PBEsol gives HfNi2As2 [P-3m1, trigonal] a N(E) within ~0.4 eV of EF of 0.602 states/eV per atom.
PET-MAD-S 1.6 (machine-learned potential) predicts that Cl-site Br (Br_Cl) in Sr2HFCl2 [P-4m2, tetragonal] (1 in 16) has a substitution energy of 0.5 eV.
PBEsol gives the (001) surface of VCr2Pt8 [Immm, orthorhombic] (17.3 Å film) a N(E) within ~0.2 eV of EF of 0.867 states/eV per atom, a spin polarization ratio near the Fermi energy of 34.16 % and a highest spin magnetic moment among all atomic sites of 2.768 μ_B.
r2SCAN+rVV10 gives Cr3Rh5 [Amm2, orthorhombic] a magnetization M of 0.9 μ_B/atom.